First-principles data

* RhGe$_{2}$ (C2/m): DFT (r2SCAN) volume per atom 16.2 A^3/atom